Simulation summary

According to r²SCAN+rVV10, cubic platinum pernitride (PtN2) [Pa-3] (-1.5% (111) biaxial strain) has a mh* (harmonic average over directions) of 0.273 m_e, an energy difference ΔE with respect to the unstrained lattice of 7.495 meV/atom and a direction-averaged in-plane stress σip (positive for tension) of -8.569 GPa.
At the MACE-MPA-0 (machine-learned potential) level, cubic lutetium pyrosilicate (Lu2Si2O7) [Fd-3m] (remark: without LO-TO splitting) shows an ω_max(Γ) of 794 cm^-1.